Computed values

Formula & Space group & System & Method & Remark & Result \\
\hline
alpha-aluminium oxide & No. 167 & carbon on the aluminum site (C$_{Al}$), charge 0, spin 1/2, about C3 symmetry, nucleus: Al with 6 O at 1.86 to 1.96 Å, 5.72 Å from the atom with the most spin, mean of 3 alike & r2SCAN on HSE06 geometries & - & aluminum-27 nuclear quadrupole coupling eQV_zz/h 1.75 MHz; integrated spin magnetization in the atom's Voronoi volume 0.001 electrons \\
V_Si near the fully strained Si$_{0.75}$Ge$_{0.25}$/Si(001) heterointerface & - & 3.4 Å from interface 1 into the Si, bonded to 4 Si atoms & HSE06 & one site in one model & total spin moment in charge state 0 0.00 μ_B; shortest distance between Si atoms on opposite sides of the vacancy, charge state 0 2.97 Å \\